Simulation summary

## tetragonal aluminum phosphide (AlP) (space group P4<sub>2</sub>/mnm, No. 136)
GGA-PBEsol results
atomic volume: 21 Å³ per atom

## orthorhombic CdHgZn<sub>4</sub>S<sub>2</sub>Te<sub>4</sub> (space group C222, No. 21)
GGA-PBEsol results
atomic volume: 27 Å³ per atom

## SrMgAuGa (space group R3m)
HSE12 results
atomic volume: 26 Å³ per atom

## Sr2CaLaIr (space group P4/mmm)
GGA-PBEsol results
atomic volume: 39 Å³ per atom